2×1-reconstructed (100) face of silicon with each row consisting of identically oriented OH–Si–Si–H dimers, band of the N-C stretch of CH3 bonded to N (mixed with the N-C stretch of CH2 bonded to C and N; skeletal bend at Hf bonded to three N and O; the higher in wavenumber of 2 such; 2 modes per cell) at the reacting site after the step O-H* + Hf(NEtMe)4 → O-Hf(NEtMe)3* + HNEtMe, 1.2 nm² cell / rev-vdW-DF2 (remark: not checked against measurements; the product may have lower forms) / infrared intensity I_⊥ (per cell, field perpendicular to the surface plane) 35 km/mol
H₂O + SiH(OH)(GeH₃)(SiH₃) → Si(OH)₂(GeH₃)(SiH₃) + H₂ (in water), undissociated molecules at 1 mol/L in pure water, no explicit solvent / r2SCAN-D4/SMD//B3LYP-D4 (remark: checked against only a few measurements) / Gibbs free energy of reaction at 25 °C -78.7 kJ/mol
Pt_4/ML-WS₂ (ML = monolayer), lowest form found, unreacted with the surface / r2SCAN+rVV10 (remark: this method missed its lab check) / binding energy per atom relative to isolated adatoms (positive = bound) 1.16 eV / single-atom removal energy, referenced to an isolated adatom on the surface 2.22 eV / energy per atom above the bulk-metal reference 2.17 eV / average binding energy per atom of the supported cluster, free-atom reference (positive = bound) 3.94 eV / splitting energy into 2-atom + 2-atom adsorbed clusters 3.54 eV
dissociation of adsorbed CH₃CH(CH)OH into adsorbed CH₃C(CH)OH and H on Rh(111) / rev-vdW-DF2 / C-H bond length in the transition state (breaking bond) 1.57 Å / magnitude of the imaginary frequency at the transition state in the rigid-slab approximation 754 cm^-1 / net Bader charge of the adsorbate at the transition state -0.10 e / ΔE_ZPE‡ for the forward reaction -0.17 eV
L12 Rh₃Ta / r2SCAN+SOC (remark: not checked against measurements) / λ_e-ph 0.238 / λ_tr 0.240 / logarithmic average phonon frequency ω_log 20.8 meV
junction of face-centered cubic rhodium (111) with Ru₂Al₃(110) in the Os₂Al₃ structure, listed from the bottom up, matched at 15:3 surface cells, strained by up to 1.5%, each crystal's close-packed rows turned from the last one's by 25° / DFT-r2SCAN (remark: an idealized interface) / d_⊥ between lower Rh and upper Ru₂Al₃ 2.23 Å / nearest-neighbor Rh-Al separation between the lower Rh and the upper Ru₂Al₃ 2.36 Å / nearest-neighbor Rh-Ru separation between the lower Rh and the upper Ru₂Al₃ 2.43 Å
gas-phase reaction GaH2Et → GaH2 + Et / ωB97M-V//PBE0-D3(BJ) (remark: not checked against measurements) / DH_298 (bond dissociation enthalpy) 294.5 kJ/mol / reaction free energy at 298 K and 1 bar 245 kJ/mol / reaction free energy at 500 K and 1 bar 210 kJ/mol / reaction free energy at 700 K and 1 bar 177 kJ/mol
single Cr atom on freestanding monolayer 1H-MoTe₂ with a V_Mo defect / RPBE on r2SCAN+rVV10 geometries (remark: not checked against measurements; leaving the opening costs more) / permeation barrier across the sheet, referenced to the lowest-energy site 4.69 eV
gas-phase reaction GaH2(OtBu) → GaH2 + OtBu / PBE0-D3(BJ) (remark: not checked against measurements) / DH_298 (bond dissociation enthalpy) 378.8 kJ/mol / reaction entropy change at 298 K, 1 bar 168 J/(mol K)
GaInO₄Zn (P2/m), Li(Zn), with its cations ordered, net spin 1 μB at charge 0 and 0 μB at charge -1 / DFT-r2SCAN (remark: depends on the cell's size; such values missed their lab check) / effective vibrational energy ħΩ of the charge 0 state along the 0/-1 configuration coordinate 24 meV / reorganization energy in charge state -1, from the optimized geometry of charge state 0 0.31 eV / Huang–Rhys factor in charge state -1, starting from the geometry of charge state 0 5.2 / effective vibrational energy ħΩ of the charge -1 state along the 0/-1 configuration coordinate 32 meV / 0 K emission peak width (FWHM) for capture of a CBM electron by the 0 charge state 0.34 eV
NbC (Fm-3m), slip by 1/2[110] on (001) / DFT-r2SCAN (remark: not checked against measurements) / unstable stacking fault energy γ_usf with relaxation only normal to the slip plane 2325 mJ/m² / fraction of the full slip at which the generalized stacking fault energy peaks, relaxed only along the normal 0.5 / theoretical shear strength from the maximum slope of the γ-surface slip path, with relaxation only perpendicular to the slip plane 28.63 GPa
Si-doped SrTiO₃ perovskite (1 Si replacing Ti per 8 f.u.), stress-free, space group R-3 / r2SCAN+rVV10 (remark: not checked against measurements) / mean bond distance around Sr 2.727 Å / shortest Sr–X bond (X = any bonded atom) 2.655 Å / ECN of Sr 11.8 / largest Sr displacement magnitude u_max from ideal positions 0.04 Å / mean bond distance around Ti 1.946 Å / shortest Ti–X bond (X = any bonded atom) 1.926 Å
lone Cu adatom at a step of Al(100) whose edge runs along a close-packed row / transition-state theory on RPBE with r2SCAN+rVV10's prefactor (remark: the same calculation in r2SCAN+rVV10 missed its lab check on barriers) / edge-diffusion jump rate per path along the base of the step at 25 °C 3600 s⁻¹ / edge-diffusion jump rate per path along the base of the step at 100 °C 250000 s⁻¹ / edge-diffusion jump rate per path along the base of the step at 250 °C 3.1e+07 s⁻¹ / edge-diffusion jump rate per path along the base of the step at 400 °C 4.5e+08 s⁻¹
Al₃Zr₄ (P6/mmm), 0.2 at.% excess Zr / RPBE + dilute-defect thermodynamics (remark: the same calculation in r2SCAN missed its lab check on diffusion in compounds) / Q_eff (Zr vacancy, ∥ c, 300 °C), formation plus migration 2.90 eV
amorphous In-Zn mixed oxide with a molar In-to-Zn ratio of 1:3, Zn atom (bonded to 4 O; 3.74 Å from the defect) at interstitial H (charge -1; as H on metal; nearest metals Zn at 1.6 Å, Zn at 1.7 Å, In at 2.7 Å, Zn at 2.7 Å and In at 2.8 Å) / HSE06 on r2SCAN geometries (remark: such values missed their lab check; a learned potential made the glass; usually not the lowest form at this charge) / ⁶⁷Zn quadrupole coupling C_Q (eQV_zz/h) 20.5 MHz
Cu (111), bare, tetrakis(tert-butoxo)hafnium adsorbed on a full inhibitor layer of acetic acid (bound by AcOH → C2H3O2* + ½ H2; 6.7 per nm²), less one molecule per cell,, 1.48 nm² cell, gas at 10 Pa / transition-state theory on r2SCAN+rVV10 (remark: not checked against measurements; with estimated vibrations) / base-10 logarithm of the equilibrium fractional coverage of the intact adsorbate at 250 °C, without reactions -9.9
amorphous In-Ga-Zn-O (In:Ga:Zn = 2:1:1), In atom (bonded to 6 O at 2.09 to 2.60 Å), defect-free, quenched sample 7 / r2SCAN with semicore states (remark: such values missed their lab check, which had only other elements; a learned potential made the glass) / ¹¹⁵In quadrupole coupling C_Q (eQV_zz/h) -217 MHz
AlAs, P(As), neutral / r2SCAN + T-matrix and Boltzmann transport (remark: this method missed its lab check) / threshold defect concentration (10% decrease in lattice thermal conductivity κ_lat, 300 K) 1.3e+19 cm⁻³ / threshold defect concentration (50% decrease in lattice thermal conductivity κ_lat, 300 K) 2.2e+20 cm⁻³
α-Al2O3 (R-3c), Os on Al's site, net spin 1 μB at charge 0 and 0 μB at charge -1 / DD-r2SCAN / generalized coordinate change ΔQ, charge states 0/-1 1.23 amu^½ Å / maximum atomic displacement between charge states 0 and -1 0.08 Å
a-SiO₂ functionalized with OH at 4.1 groups/nm², N atom (in a molecule with no bond to the surface; bonded to 2 C and Si) of intact adsorbed SiH2(NEt2)2, coverage 0.69 per nm² / r2SCAN+rVV10 (remark: one small patch, and a learned potential made the glass; the surface is metastable, as it has a lower form) / smallest bonded N–C distance 1.46 Å / longest N–C bond length 1.47 Å / d_N-Si 1.70 Å / vertical distance above the highest heavy atom of the adsorbate-free surface 0.0 Å
gas-phase dissociative electron attachment e⁻ + Si(tBu)Cl3 → Si(tBu)Cl2⁻ + Cl / ωB97M-V//ωB97X-D3(BJ) (remark: not checked against measurements) / thermodynamic threshold energy at 0 K 2.54 eV
Al6/Pt(111), unreacted with the surface / r2SCAN+rVV10 (remark: this method missed its lab check; rests on an intact structure that is metastable against reacting with the surface) / energy of the heaped or upright form less the flat-lying form 1.84 eV
amorphous Zn₂SiO₄ network, reaction Si-O + H2O → Si-OH + H-O of one molecule with one Si-O bond, at one 1.62 Å bond picked for a low transition state, with the attacked Si bonded to 4 O, and the leaving O to 1 Si and 2 Zn at angles of 95° and 142° to the bond / r2SCAN+rVV10 (remark: a learned potential made the glass; other bonds change too; includes a lasting rearrangement of the glass) / ZPE correction to the energy of the unreacted molecule next to the bond (relative to the free gas and bare glass) 0.12 eV
NZr (Fm3̄m), Ru diffusing by the vacancy mechanism, on Zr's site, paired with a vacancy of Zr / PBEsol on r2SCAN geometries (remark: the same calculation in r2SCAN missed its lab check; a lower path may be missing) / activation energy of diffusion at a fixed vacancy concentration 2.60 eV